Computed values

Within r2SCAN, Hf3Zr2Si4 [P21/c] is found to have a mean Bader basin volume (Hf) of 14.6 Å³, a mean Bader basin volume (Zr) of 15.7 Å³ and a mean Bader basin volume (Si) of 21.6 Å³.
La5RhAu2N [Cmc21] was studied in r2SCAN, where its mean Bader basin volume (La) equals 25.3 Å³, its mean Bader basin volume (Rh) equals 30.4 Å³, its mean Bader basin volume (Au) equals 38.6 Å³ and its mean Bader basin volume (N) equals 16.9 Å³.
KCuSe [P63/mmc] was studied in r2SCAN, where its mean Bader basin volume (K) equals 20.7 Å³, its mean Bader basin volume (Cu) equals 18.9 Å³ and its mean Bader basin volume (Se) equals 32.7 Å³.
Within r2SCAN, monoclinic Sm2MoO6 is found to have a mean Bader basin volume (Sm) of 15.0 Å³, a mean Bader basin volume (Mo) of 9.4 Å³ and a mean Bader basin volume (O) of 13.7 Å³.
Within r2SCAN, BaSiN2 [Pnma] is found to have a mean Bader basin volume (Ba) of 23.1 Å³, a mean Bader basin volume (Si) of 3.1 Å³ and a mean Bader basin volume (N) of 16.4 Å³.
Within r²SCAN+rVV10, K3OCl [Pnma] is found to have a mean Bader basin volume (K) of 22.7 Å³, a mean Bader basin volume (O) of 21.9 Å³ and a mean Bader basin volume (Cl) of 40.6 Å³.
Ca3Pd2Zn9 [Immm] was studied in r2SCAN, where its mean Bader basin volume (Ca) equals 13.7 Å³, its mean Bader basin volume (Pd) equals 21.8 Å³ and its mean Bader basin volume (Zn) equals 18.5 Å³.
Na2B2S5 [Pnma] was studied in r2SCAN, where its mean Bader basin volume (Na) equals 10.7 Å³, its mean Bader basin volume (B) equals 4.2 Å³ and its mean Bader basin volume (S) equals 32.8 Å³.